First-principles data

[optB88-vdW//rev-vdW-DF2] CH₂CH₂OH adsorbate on Ru(0001) predosed with 1.3 hfac per square nanometre, 1.59 nm² cell, hfac: hexafluoroacetylacetonate (remark: the same calculation in rev-vdW-DF2 missed its lab check on clean surfaces): formation energy taking CH₄(g), H₂O(g) and H₂(g) as reference states = 0.76 eV
[optB88-vdW//rev-vdW-DF2] atomic N adsorbed on Ir(111) precovered with 2.9 PF3 per nm², 1.03 nm² cell (remark: the same calculation in rev-vdW-DF2 missed its lab check on clean surfaces): formation energy relative to NH₃(g) and H₂(g) = 0.55 eV, shift in adsorption energy vs. the clean surface (positive if weaker) = 0.04 eV
[optB88-vdW//rev-vdW-DF2] CH₃O on Rh(100) (remark: the same calculation in rev-vdW-DF2 missed its lab check): formation energy taking CH₄(g), H₂O(g) and H₂(g) as reference states = 0.57 eV
[rev-vdW-DF2] Ni(tmeda) adsorbed on Ni/Si-terminated NiSi(010) (axes b < a < c), tmeda: tetramethylethylenediamine (remark: this method missed its lab check): ΔE_form (ref. Ni(s), CH₄(g), NH₃(g), H₂(g)) = 3.47 eV